[LAK on r2SCAN geometries] amorphous indium zinc oxide with an atomic In:Zn ratio of 1:3, O atom (bonded to 1 In and 3 Zn; 3.00 Å from the defect) at an O vacancy holding one H (charge -1; as H on metal; the missing O was bonded to 2 In and 2 Zn; nearest metals Zn at 1.9 Å, In at 1.9 Å, Zn at 2.1 Å, In at 2.4 Å and Zn at 2.7 Å) (remark: such values missed their lab check; a learned potential made the glass; it may ionize in a larger cell; metals trap two of the electrons, and in HSE06 such forms are almost never as stable as charge +1): quadrupole coupling C_Q of ¹⁷O = 2.48 MHz
[r2SCAN+rVV10] initially bare bixbyite Y2O3(111) surface after replacement of 1.5 O/nm² with Br (2 Br per O replaced), removal of one surface atom as YBr3(g), periodic surface cell, 1.94 nm² in area (remark: not checked against measurements; an upper bound): removal energy (at the easiest site found, with any ligands taken from the surface) = 8.34 eV
[DD-r2SCAN] rhombohedral LaAlO3 (space group R-3c), Ni on Al's site, net spin 0 μB at charge +1 and 1 μB at charge 0 (remark: such barriers missed their lab check, and real ones can be far lower): classical capture barrier from the configuration-coordinate curves (hole capture at charge 0) = 0.02 eV, Marcus capture barrier (hole capture at charge 0) = 0.01 eV
[rev-vdW-DF2] dissociation of Rh(acac)3* into Rh(acac)2* and acac* on Rh(111) with 23.5 preadsorbed B atoms per nm², 1.57 nm² cell, acac: acetylacetonate (remark: the layer has a lower arrangement that the search missed; the surface itself rearranges; the search may have missed a lower arrangement of the layer; DFT didn't follow the whole path): Rh-O distance in the transition state (breaking bond) = 2.57 Å, magnitude of the transition state's imaginary frequency (rigid slab) = 69 cm-1, net Bader charge on the adsorbate in the transition state = -0.66 e, zero-point correction to the forward barrier = -0.07 eV
[HSE] interstitial H in amorphous In-Ga-Zn oxide (In:Ga:Zn = 2:1:1), mean over samples, Fermi level at the conduction band minimum, against ½H2 (remark: a learned potential made the glass; the activation energy is too high, to judge by measurements): lowest formation energy plus long-range migration barrier (charge +1) = 0.08 eV
[optB88-vdW on rev-vdW-DF2 geometries] bare Re(0001), ordered monolayer of the carboxylic acid C13H26O2 (R-COOH → RCOO* + ½ H2, R = dodecyl), 4.36 molecules per nm², 2 per cell (remark: not checked against measurements; noisy by about 0.05 eV): work function of the uncoated surface = 5.26 eV
[PBE0-D3(BJ)//ωB97X-D3(BJ)] protolytic elimination of HF from Ir(CH3O)2F4 + CH3OH to form Ir(CH3O)3F3 in the gas phase (remark: the same calculation in ωB97M-V missed its lab check on transition metals' reaction enthalpies; strong spin-orbit coupling is left out): reaction enthalpy at 298 K = -30.3 kJ/mol
[ωB97X-D3(BJ)] the transition state of the gas-phase protolysis SiF4 + (CH3)3CNH2 → SiF3NHC(CH3)3 + HF, singlet path: Si-F distance (breaking bond) = 2.16 Å, Si-F Mayer bond order (breaking bond) = 0.39, H-N distance (breaking bond) = 1.28 Å, H-N Mayer bond order (breaking bond) = 0.45, Si-N distance (forming bond) = 1.79 Å, Si-N Mayer bond order (forming bond) = 0.96